First-principles data

missing O atom with S added, near the boundary of amorphous Al₂O₃ on amorphous InGaZnO₄, at a depth of 5.1 Å in amorphous Al₂O₃ from interface 1; HISS (remark: one site in one model; a nearby site is lower; a lower state of another sort isn't counted; a lower structure may be missing; not checked against measurements); binding energy (positive if bound) relative to a free S atom (charge +2 before and after) 2.04 eV; binding energy (positive if bound) relative to a free S atom (Fermi level at the CBM of amorphous InGaZnO4) 4.13 eV